DFT results

Q: What does r²SCAN give for an O atom (bonded to 1 In, 1 Ga and 1 Zn; 2.88 Å from the defect) at interstitial H (charge +1; as a hydroxyl; nearest metals In at 2.5 Å, In at 2.7 Å, In at 2.7 Å, Ga at 2.7 Å and Ga at 2.8 Å) in amorphous-phase InGaZnO4 (remark: such values missed their lab check; a learned potential made the glass)?
A: The ¹⁷O quadrupolar coupling constant C_Q is 5.42 MHz and the quadrupolar asymmetry is 0.40.